r2SCAN+U run on PbMn(SO4)2 (space group P43212, #96) finished: Pb root mean square displacement (1D RMSD) at 298 K = 0.113 Å, Mn root mean square displacement (1D RMSD) at 298 K = 0.099 Å, S root mean square displacement (1D RMSD) at 298 K = 0.092 Å, O root mean square displacement (1D RMSD) at 298 K = 0.132 Å
DFT-r2SCAN run on RhSn2 (space group Cmce, #64) finished: Rh root mean square displacement (1D RMSD) at 298 K = 0.077 Å, Sn root mean square displacement (1D RMSD) at 298 K = 0.079 Å
DFT-r2SCAN run on CuRuTeO6 (space group C2/c, #15) finished: Cu root mean square displacement (1D RMSD) at 298 K = 0.100 Å, Ru root mean square displacement (1D RMSD) at 298 K = 0.070 Å, Te root mean square displacement (1D RMSD) at 298 K = 0.070 Å, O root mean square displacement (1D RMSD) at 298 K = 0.084 Å
DFT-r2SCAN run on Pd2In3 (space group P-3m1, #164) finished: Pd root mean square displacement (1D RMSD) at 298 K = 0.091 Å, In root mean square displacement (1D RMSD) at 298 K = 0.094 Å
DFT-r2SCAN run on PdAs2 (space group C2/c, #15) finished: Pd root mean square displacement (1D RMSD) at 298 K = 0.082 Å, As root mean square displacement (1D RMSD) at 298 K = 0.079 Å
DFT-r2SCAN run on Sr3Ga3NbSi2O14 (space group P321) finished: Sr root mean square displacement (1D RMSD) at 298 K = 0.087 Å, Ga root mean square displacement (1D RMSD) at 298 K = 0.074 Å, Nb root mean square displacement (1D RMSD) at 298 K = 0.071 Å, Si root mean square displacement (1D RMSD) at 298 K = 0.072 Å, O root mean square displacement (1D RMSD) at 298 K = 0.097 Å
r2SCAN+U run on CuMgCoF6 (space group C2/c, #15) finished: Cu root mean square displacement (1D RMSD) at 298 K = 0.082 Å, Mg root mean square displacement (1D RMSD) at 298 K = 0.089 Å, Co root mean square displacement (1D RMSD) at 298 K = 0.088 Å, F root mean square displacement (1D RMSD) at 298 K = 0.103 Å
r2SCAN+U run on SrMnSi2O6 (space group C2/c) finished: Sr root mean square displacement (1D RMSD) at 298 K = 0.089 Å, Mn root mean square displacement (1D RMSD) at 298 K = 0.078 Å, Si root mean square displacement (1D RMSD) at 298 K = 0.065 Å, O root mean square displacement (1D RMSD) at 298 K = 0.085 Å
DFT-r2SCAN run on Li5ReO6 (space group C2/m, #12) finished: Li root mean square displacement (1D RMSD) at 298 K = 0.119 Å, Re root mean square displacement (1D RMSD) at 298 K = 0.059 Å, O root mean square displacement (1D RMSD) at 298 K = 0.076 Å
r2SCAN+rVV10 run on Ba2Ag2ThSe5 (space group C2/m, #12) finished: Ag root mean square displacement (1D RMSD) at 298 K = 0.140 Å, Ba root mean square displacement (1D RMSD) at 298 K = 0.122 Å, Th root mean square displacement (1D RMSD) at 298 K = 0.093 Å, Se root mean square displacement (1D RMSD) at 298 K = 0.111 Å
DFT-r2SCAN run on chalcopyrite BeSnAs2 (space group I-42d) finished: Be root mean square displacement (1D RMSD) at 298 K = 0.098 Å, Sn root mean square displacement (1D RMSD) at 298 K = 0.087 Å, As root mean square displacement (1D RMSD) at 298 K = 0.085 Å
r2SCAN+U run on Rb2CrF5 (space group Pnma, #62) finished: Rb root mean square displacement (1D RMSD) at 298 K = 0.127 Å, Cr root mean square displacement (1D RMSD) at 298 K = 0.088 Å, F root mean square displacement (1D RMSD) at 298 K = 0.130 Å
DFT-r2SCAN run on Sr2ZrSnO6 (space group P21/c, #14) finished: Sr root mean square displacement (1D RMSD) at 298 K = 0.085 Å, Zr root mean square displacement (1D RMSD) at 298 K = 0.056 Å, Sn root mean square displacement (1D RMSD) at 298 K = 0.052 Å, O root mean square displacement (1D RMSD) at 298 K = 0.087 Å
DFT-r2SCAN run on MnGaSn (space group I4/mmm, #139) finished: Mn root mean square displacement (1D RMSD) at 298 K = 0.092 Å, Ga root mean square displacement (1D RMSD) at 298 K = 0.097 Å, Sn root mean square displacement (1D RMSD) at 298 K = 0.091 Å
r2SCAN+rVV10 run on CsLuS2 (space group R-3m, #166) finished: Cs root mean square displacement (1D RMSD) at 298 K = 0.120 Å, Lu root mean square displacement (1D RMSD) at 298 K = 0.084 Å, S root mean square displacement (1D RMSD) at 298 K = 0.089 Å
DFT-r2SCAN run on Ba2Ag(BO3)2 (space group C2/m, #12) finished: Ag root mean square displacement (1D RMSD) at 298 K = 0.091 Å, Ba root mean square displacement (1D RMSD) at 298 K = 0.096 Å, B root mean square displacement (1D RMSD) at 298 K = 0.093 Å, O root mean square displacement (1D RMSD) at 298 K = 0.111 Å
DFT-r2SCAN run on BiGaO3 (space group Pmc21) finished: Bi root mean square displacement (1D RMSD) at 298 K = 0.083 Å, Ga root mean square displacement (1D RMSD) at 298 K = 0.069 Å, O root mean square displacement (1D RMSD) at 298 K = 0.084 Å
DFT-r2SCAN run on Be2Sn2AsP3 (space group C2, #5) finished: Be root mean square displacement (1D RMSD) at 298 K = 0.093 Å, Sn root mean square displacement (1D RMSD) at 298 K = 0.082 Å, As root mean square displacement (1D RMSD) at 298 K = 0.081 Å, P root mean square displacement (1D RMSD) at 298 K = 0.081 Å
r2SCAN+rVV10 run on BiGa2AlSe6 (space group C2/c, #15) finished: Bi root mean square displacement (1D RMSD) at 298 K = 0.150 Å, Ga root mean square displacement (1D RMSD) at 298 K = 0.139 Å, Al root mean square displacement (1D RMSD) at 298 K = 0.138 Å, Se root mean square displacement (1D RMSD) at 298 K = 0.148 Å
DFT-r2SCAN run on La2OSeF2 (space group P63/m, #176) finished: La root mean square displacement (1D RMSD) at 298 K = 0.075 Å, O root mean square displacement (1D RMSD) at 298 K = 0.084 Å, Se root mean square displacement (1D RMSD) at 298 K = 0.088 Å, F root mean square displacement (1D RMSD) at 298 K = 0.098 Å
DFT-r2SCAN run on SrMg3(P2O7)2 (space group P21/c, #14) finished: Sr root mean square displacement (1D RMSD) at 298 K = 0.089 Å, Mg root mean square displacement (1D RMSD) at 298 K = 0.077 Å, P root mean square displacement (1D RMSD) at 298 K = 0.065 Å, O root mean square displacement (1D RMSD) at 298 K = 0.085 Å
r2SCAN+rVV10 run on Na2MnGe2Se6 (space group I4/mcm, #140) finished: Na root mean square displacement (1D RMSD) at 298 K = 0.249 Å, Mn root mean square displacement (1D RMSD) at 298 K = 0.150 Å, Ge root mean square displacement (1D RMSD) at 298 K = 0.125 Å, Se root mean square displacement (1D RMSD) at 298 K = 0.141 Å
r2SCAN+rVV10 run on CdInPSe (space group R3m, #160) finished: Cd root mean square displacement (1D RMSD) at 298 K = 0.137 Å, In root mean square displacement (1D RMSD) at 298 K = 0.111 Å, P root mean square displacement (1D RMSD) at 298 K = 0.106 Å, Se root mean square displacement (1D RMSD) at 298 K = 0.119 Å
DFT-r2SCAN run on LiBa2B5O10 (space group P21/m, #11) finished: Li root mean square displacement (1D RMSD) at 298 K = 0.101 Å, Ba root mean square displacement (1D RMSD) at 298 K = 0.093 Å, B root mean square displacement (1D RMSD) at 298 K = 0.082 Å, O root mean square displacement (1D RMSD) at 298 K = 0.099 Å